Simulation summary

compound  space group  case  functional  remark  result
aqueous complex formation ([Ni(H2O)6]^2+ + C3H5O3^- = [Ni(C3H5O3)(H2O)4]^+ + 2 H2O)  -  ligand, in any protonation state: L-lactate  ωB97M-V/SMD//B3LYP-D4 with no outer waters  this method missed its lab check; the method's mean absolute error on like measurements is 8.1 log units  log10 of the binding constant at 25 °C 7.3; standard Gibbs energy of reaction at 25 °C -41.9 kJ/mol
the reaction Ru(EtCp)(dmpd)* + O* → Ru(cyclo[C(CHCH3)CHCHCHCH])(dmpd)* + OH* on Ru(0001)  -  dmpd: 2,4-dimethylpentadienyl  harmonic transition-state theory on RPBE//rev-vdW-DF2  no saddle, and the path may rise further  log10 of the backward rate constant in s⁻¹ (300 °C, per site at unit coverages) -2.4
gas-phase ion-pair formation e⁻ + ZnMe(OAc) → Zn(OAc)⁺ + CH3⁻ + e⁻  -  -  r2SCAN-D4//ωB97X-D3(BJ)  not checked against measurements  thermochemical threshold energy at 0 K 11.14 eV
zinc-blende Si0.5Ge0.5  -  P incorporated on the Ge sublattice paired with a Si-site vacancy, an ordered alloy, charge -1, spin 1, about C3v symmetry, nucleus: Ge with 4 Si at 2.40 to 2.42 Å, 4.12 Å from the atom with the most spin, mean of 6 alike  HSE  the ground state is unsure  net spin on the atom (in its Voronoi cell) 0.032 electrons; net s spin on the atom (in its PAW sphere) 0.003 electrons; net p spin on the atom (in its PAW sphere) 0.017 electrons; net d spin on the atom (in its PAW sphere) 0.001 electrons
(Al, Ga)-codoped Hf0.5Zr0.5O2 in the antipolar Pbca structure (3.12% and 3.12% cation substitution, respectively, with compensating vacancies at 1.56% of O sites)  -  no applied stress, one SQS realization with cell contents Hf15Zr15AlGaO63  LDA  not checked against measurements  shortest edge of the pseudocubic cell 4.956 Å; middle edge of the pseudocubic cell 5.011 Å; longest edge of the pseudocubic cell 5.170 Å
CH2NH2* dissociation to CH2NH* + H* on the (110) face of the γ phase of TiAl, Al-terminated  -  -  harmonic transition-state theory on r2SCAN+rVV10//rev-vdW-DF2  the same calculation in rev-vdW-DF2 missed its lab check on barriers; the slab's lower magnetic state isn't used  log10 of the forward rate constant in s⁻¹ (200 °C) 3.0; log10 of the forward rate constant in s⁻¹ (300 °C) 4.8; log10 of the forward rate constant in s⁻¹ (400 °C) 6.0; log10 of the backward rate constant in s⁻¹ (300 °C, per site at unit coverages) 0.2
amorphous mixed oxide of indium, gallium and zinc in the atomic proportions 1:3:2  -  Ga atom (bonded to 4 O; to 5 O without the defect; 2.24 Å from the defect) at an O vacancy holding one H (charge +1; as H on metal; the missing O was bonded to 3 Ga and 1 Zn; nearest metals Ga at 1.8 Å, Ga at 2.2 Å, Ga at 2.3 Å, Zn at 2.3 Å and Ga at 2.9 Å)  HSE06 on r2SCAN geometries  such values missed their lab check; a learned potential made the glass  quadrupole coupling C_Q of ⁷¹Ga -19.8 MHz
a free-standing (10-10) film of 6 cation layers cut from wurtzite (P63mc) ZnO  -  in-plane lattice relaxed, with areas as cut, bare  r2SCAN+rVV10  the same calculation in HSE06 missed its lab check; the k-mesh can miss a band edge  ionisation energy (from the bulk band edge, mean of both faces) 6.23 eV
Al,F-codoped polar orthorhombic HfO2 (Pca2₁) with Al on 6.25% of cation sites and F on 3.12% of anion sites  -  fully relaxed, one Hf30Al2O62F2 special quasirandom structure (SQS), single-domain, x_1 along the long axis and x_3 along P, with P referenced to fluorite  r2SCAN+rVV10  not checked against measurements  elastic constant C11 351 GPa; elastic constant C22 397 GPa; elastic constant C33 402 GPa; elastic constant C23 135 GPa; elastic constant C13 98 GPa; elastic constant C12 133 GPa
one Zr atom on free-standing monolayer 1H-NbS2 with one S vacancy in the upper face  -  -  rev-vdW-DF2  the same calculation in r2SCAN+rVV10 missed its lab check  binding energy (at its deepest site, against the free atom, positive if bound) 7.35 eV; energy relative to the free atom (at the transition state for passing through) -5.21 eV; energy relative to bulk Zr (at its deepest site) -1.00 eV; energy relative to bulk Zr (at the transition state for passing through) 1.14 eV; energy relative to an adatom on the pristine sheet (at its deepest site) 0.67 eV; energy relative to an adatom on the pristine sheet (at the transition state for passing through) 2.81 eV
Ag2BaGe2  I4/mmm, no. 139  relaxed using the r2SCAN functional  HSE  -  product ρλ of resistivity and mean free path (constant mean free path, along a) 18.3 ×10⁻¹⁶ Ω m²; product ρλ of resistivity and mean free path (constant mean free path, along c) 11.7 ×10⁻¹⁶ Ω m²; product ρλ of resistivity and mean free path (constant mean free path, from the conductivity's mean over directions) 15.4 ×10⁻¹⁶ Ω m²
C2H6/bixbyite-Y2O3(111) (clean surface)  -  molecularly adsorbed at 0.52 per nm²  ωB97M-V//r2SCAN+rVV10  -  adsorption energy (negative if bound) -0.51 eV
hydroxylated α-cristobalite SiO2(101) with 4.9 single silanols per nm²  -  reaction O-H* + SiHCl3 → O-SiHCl2* + HCl (first ligand exchange), slab model with a 1.63 nm² lateral cell  rev-vdW-DF2//r2SCAN+rVV10  not checked against measurements  adsorption energy before reaction (negative if bound) -0.38 eV; reaction energy (from the separated reactants to the separated products) -0.34 eV; reaction energy (from the separated reactants to the adsorbed products, before desorption) -0.71 eV; desorption energy of the gaseous product 0.37 eV
bixbyite In2O3  Ia-3, no. 206  Mo in an interstitial position  r²SCAN  the spin is unsure; a lower state may be missing  unpaired electrons (charge +6) 0.0; unpaired electrons (charge +5) 1; unpaired electrons (charge +4) 2; unpaired electrons (charge +3) 3
bare (110)-oriented tungsten surface  -  ordered monolayer of the phosphonic acid C12H27O3P (R-PO(OH)2 → RPO3H* + ½ H2, R = dodecyl), molecules packed at 4.72 per nm², 1 to a cell  optB88-vdW on rev-vdW-DF2 geometries  not checked against measurements  reaction energy per molecule (from the uncoated surface and the gas, negative if favourable) -4.30 eV
amorphous Ga-Zn oxide (Ga:Zn = 5:1)  -  H atom (of a hydroxyl; nearest O at 0.977 and 2.08 Å; its O has Ga at 1.95 Å (which has 4 O), Ga at 1.99 Å (5 O)) at interstitial H (charge +1; as a hydroxyl; nearest metals Ga at 2.5 Å, Ga at 2.5 Å, Zn at 2.6 Å, Zn at 2.9 Å and Ga at 3.1 Å)  r²SCAN  such values missed their lab check, which had only other elements; a learned potential made the glass  quadrupole coupling C_Q of ²H 0.261 MHz; field-gradient asymmetry η 0.04
tBuOH adsorbed on bare monoclinic HfO2(-111)  -  coverage 0.76 per nm², reacted: split into C4H9O (on Hf) and H (on O), 1 O-H bond opened  r2SCAN+rVV10  other products may be lower  reactive adsorption energy from the gas (negative if exothermic) -1.98 eV
the reaction CH3* → CH2* + H* on Mo(111)  -  -  r2SCAN+rVV10//rev-vdW-DF2  not checked against measurements  reaction energy (each species adsorbed separately) -0.08 eV
gaseous WSF3  -  name: trifluorosulfidotungsten  ωB97M-V//ωB97X-D3(BJ)  not checked against measurements; spin-contaminated  vertical electron affinity 1.65 eV
SiO2 on Si(001)  -  Si dangling bond (backed by three Si, a model of the Pb1 centre) with added NH2 near the interface, 0.7 Å into the Si from interface 2  HSE  one site in one model; the site was built around H, so may be tight; a lower structure may be missing; not checked against measurements  passivation reaction energy (negative if exothermic) exchanging atoms with N2 molecules and H2 molecules (Fermi level at mid-gap of Si) -2.21 eV; passivation reaction energy (negative if exothermic) from NH3, releasing 1/2 H2 (Fermi level at mid-gap of Si) -1.09 eV
GaInO4Zn  R3m, no. 160  W incorporated on the Zn sublattice, ordered structure, +4 charge state, defect concentration 1×10²⁰ cm⁻³, electron-phonon scattering neglected  PBEsol (partly with r2SCAN force constants) + T-matrix and Boltzmann transport  the same calculation in r2SCAN missed its lab check on dopants that give free carriers; the defect's scattering is probably a little low; the real, disordered material conducts heat much less well  mean phonon-defect scattering rate (0.5 THz) 0.15 ns⁻¹; mean phonon-defect scattering rate (1 THz) 2.6 ns⁻¹; mean phonon-defect scattering rate (1.5 THz) 18 ns⁻¹; mean phonon-defect scattering rate (2 THz) 150 ns⁻¹; mean phonon-defect scattering rate (3 THz) 160 ns⁻¹; mean phonon-defect scattering rate (4 THz) 160 ns⁻¹
clean dimer-reconstructed Si(001)-2×1, four dimers per supercell  -  neutral Al atom on Si's site, slab model with a 1.18 nm² lateral cell  RPBE//r2SCAN+rVV10  r2SCAN+rVV10 missed its lab check; may include the trapping of the dopant's carrier  segregation energy from the ninth atomic layer to the top atomic layer (negative if favourable) -0.88 eV; segregation energy from the ninth atomic layer to the second atomic layer (negative if favourable) -0.32 eV; segregation energy from the ninth atomic layer to the third atomic layer (between the dimer rows) (negative if favourable) -0.23 eV; segregation energy from the ninth atomic layer to the third atomic layer (under a dimer row) (negative if favourable) -0.53 eV; segregation energy from the ninth atomic layer to the fourth atomic layer (between the dimer rows) (negative if favourable) -0.05 eV; segregation energy from the ninth atomic layer to the fourth atomic layer (under a dimer row) (negative if favourable) 0.21 eV
cleavage of the Si–O bond in Si(OSiH3)2(CH3)-OSiH3, a molecular model of low-k organosilicate glass, by aqueous H3PO4  -  3 extra explicit H2O, [etchant] = 1 M, associative pathway  LC-ωPBE-D3(BJ)/SMD//B3LYP-D4  this method missed its lab check; the change with temperature is unreliable  log10 of the Eyring rate per bond in s⁻¹ (80 °C, 1 mol/L of etchant) -1.8; log10 of the Eyring rate per bond in s⁻¹ (160 °C, 1 mol/L of etchant) -1.2
stack of HfO2/SiO2 on Si0.75Ge0.25(001) strained to Si  -  interface 1, the upper (001) face of Si0.75Ge0.25 against SiO2  HSE  one small model of the interface; the alloy is an ordered stand-in; this method missed its lab check  valence band offset (VBM of Si0.75Ge0.25 less that of amorphous SiO2) 4.21 eV; conduction band offset (CBM of amorphous SiO2 less that of Si0.75Ge0.25) 2.34 eV